Computed values

Formula; Space group; System; Method; Result
CdSiP2 chalcopyrite; -; vanadium incorporated on the Cd sublattice, 1 out of 10; PET-OMat-S (machine-learned potential); substitution energy E_sub 0.8 eV
CaAg2ZnF8; C2/m, monoclinic; (0 1 0) face, 3.4 Å thick film; r²SCAN; electron work function 7.8 eV
HgZnSSe; Cm, monoclinic; -; B1WC; "calculated widest band gap in the vicinity of the Fermi level 0.639 eV; calculated ε(lowest unoccupied) − ε(highest occupied) 0.639 eV"
ScRu2Ga2; P4/mbm, tetragonal; Cd_Ga, 1 out of 12; HSE06; substitution energy E_sub 1.5 eV
OsRuP4; P2/m, monoclinic; -; r²SCAN; enthalpy of formation -0.7 eV/atom
V3Mo4; R-3, rhombohedral; -; r2SCAN+SOC; density of states N(E) averaged over approximately EF ± 0.4 eV 0.720 states/eV per atom
PtNiCu2; I4/mmm, tetragonal; Fe_Ni, 1 out of 8; vdW-DF-C09; "density of states N(E) averaged over approximately EF ± 0.4 eV 1.200 states/eV per atom; spin polarisation near the Fermi level -13.79 %; net μ_spin per cell 4.89 μ_B; largest on-site spin moment 3.024 μ_B"
LaVO4; I41/a, tetragonal; -; PBEsol; enthalpy of formation -3.1 eV/atom